First-principles data

## ScCrC2 [P63/mmc]
r2SCAN meta-GGA results
computed band gap E_g: 0.00 eV

## EuPdAl2 [Cmcm]
r2SCAN meta-GGA results
computed band gap E_g: 0.00 eV

## ordered Na₂Se₀.₇₅S₀.₂₅ [No. 221]
HSE06 hybrid DFT results
computed band gap E_g: 3.10 eV

## PtNi₂Mg₄O₈ [No. 47]
r2SCAN+U results
computed band gap E_g: 2.07 eV